First-principles data

r2SCAN+rVV10//rev-vdW-DF2 gives the reaction NO* → N* + O* on Si-terminated MnP-type RhSi(011) (axes b < a < c) (remark: the same calculation in rev-vdW-DF2 missed its lab check) an energy barrier for the surface reaction from the adsorbed initial state of 0.39 eV.

HSE06 hybrid DFT gives P on O's site in ZnInGaO4 (R3m) (ordered model, (3 Ga + 1 Zn)-coordinated O site, charge -1) (remark: its small supercell probably lowers the symmetry) a minimum principal value of the onsite force-constant tensor Φ$_{ii}$ of the phosphorus atom of 13.8 eV/Å², an on-site force constant of P along the intermediate principal axis of 22.0 eV/Å² and an on-site IFC of P (stiffest axis) of 22.1 eV/Å².

HSE06 hybrid DFT gives α-magnesium (remark: not checked against measurements) a ρλ along the a axis at constant λ of 10.7 ×10⁻¹⁶ Ω m², a (ρ₀λ)_c, constant mean free path of 9.32 ×10⁻¹⁶ Ω m² and an orientation-averaged ρ₀λ figure of merit in the constant-mean-free-path approximation of 10.2 ×10⁻¹⁶ Ω m².

harmonic transition-state theory on rev-vdW-DF2 predicts that the reaction Ru(CH2CHCH2)(CH2CHCH)(cod)* → Ru(CH2CHCH2)(cod)* + CH2CHCH* on Ru(0001) (cod: 1,5-cyclooctadiene) (remark: this method missed its lab check on barriers) has a log10 of the forward rate coefficient in s⁻¹ at 200 °C of 6.0, a log10 of the forward rate coefficient in s⁻¹ at 300 °C of 7.4, a log10 of the forward rate coefficient in s⁻¹ at 400 °C of 8.3 and a common logarithm of the rate constant of the back reaction in s⁻¹ per site, at 300 °C and unit coverages of 5.4.

scalar-relativistic ωB97M-V predicts that an isolated pair of neutral Si and Ti atoms (lowest electronic state found, relative to the separate atoms) (remark: not checked against measurements) has a potential energy of interaction with the atoms 1.6 Å apart of 3.566 eV, a potential energy of interaction with the atoms 1.8 Å apart of 0.376 eV and a potential energy of interaction with the atoms 2 Å apart of -0.832 eV.

PBEsol + Boltzmann transport with a constant mean free path gives tetragonal CaAu$_2$Ge$_2$ (I4/mmm) (structure optimized with r2SCAN) (remark: the same calculation in r2SCAN missed its lab check) a normal Hall coefficient at 295 K (low field along a, negative for n-type conduction) of 1.78 ×10⁻¹⁰ m³/C, an ordinary Hall coefficient R$_0$ in the low-field limit (T = 295 K, H ∥ c, negative for electrons) of -0.760 ×10⁻¹⁰ m³/C and an orientationally averaged weak-field ordinary Hall coefficient at 295 K of 0.934 ×10⁻¹⁰ m³/C.

HSE06 hybrid DFT gives oxygen interstitial (O_i) in a-In-Ga-Zn-O with In:Ga:Zn = 2:3:1 (where the defect of charge 0 is a peroxide species, first O coordinated to Ga at 1.97 Å and In at 2.33 and 2.58 Å, second to In at 2.29 and 2.43 Å) (remark: a learned potential made the glass; not checked against measurements, and a related check on crystals missed; one site in one model) a transition level (0/2−) above E$_v$ of 1.57 eV.

r2SCAN meta-GGA predicts that missing O atom with 2 F atoms added, near the boundary of amorphous Al$_2$O$_3$ on amorphous InGaZn$_4$O$_7$ (6.4 Å from interface 1 on the amorphous InGaZn$_4$O$_7$ side) (remark: one site in one model; not checked against measurements) has a binding energy, positive = bound, referenced to 2 separate F interstitial atoms 7.0 Å into the amorphous InGaZn$_4$O$_7$, at E$_F$ = E$_C$(a-InGaZn$_4$O$_7$) of 1.20 eV.

HSE06 hybrid DFT predicts that polar orthorhombic (Pca21) Hf0.5Zr0.5O2 with Lu on 12.5% of the cation sites and Nb on 12.5% of the cation sites (stress-free, one quasi-random Hf12Zr12Lu4Nb4O64 cell) (remark: not checked against measurements) has a mean high-frequency relative permittivity of 4.63.

transition-state theory on ωB97M-V//r2SCAN+rVV10 predicts that pyrrole adsorbed on amorphous HfO$_2$ with 6.7×10¹⁴ OH/cm² (cell footprint 1.19 nm², gas pressure set to 10 Pa) (remark: not checked against measurements; one patch of a glass that a learned potential made) has a log10 of the equilibrium fractional coverage of the molecular (non-dissociated) precursor state at 250 °C, ignoring its reactions of -4.0.

r2SCAN+rVV10//rev-vdW-DF2 gives Rh(211) slab with a NH$_2$ adsorbate layer (1.07 nm² surface supercell) (remark: the surface itself rearranges; at best metastable in rev-vdW-DF2; the slab's lower magnetic state isn't used) an average formation energy per adsorbate with respect to NH$_3$ and H$_2$ gases, 17.8 adsorbates/nm² of 0.41 eV.

HSE06 + one-dimensional multiphonon theory gives a missing O atom in sinoite (disilicon dinitride oxide) (overall spin moment 0 μB when the defect charge is +2, 1 μB when it is +1) (remark: one charge is never the lowest (negative U); from an extrapolated curve; other routes probably dominate; such values missed their lab check badly, and real capture can be far faster) a σ$_n$ (direct multiphonon, 300 K, q = +2) of 4.2e-20 cm², a σ$_n$ (direct multiphonon, 150 K, q = +2) of 1.2e-21 cm², a σ$_n$ (direct multiphonon, 450 K, q = +2) of 9.8e-19 cm², a nonradiative electron capture coefficient at 300 K, direct multiphonon emission, for a center initially in charge state +2 of 7.2e-13 cm³/s and an activation energy of the electron capture cross-section near 300 K, charge state +2 of 0.18 eV.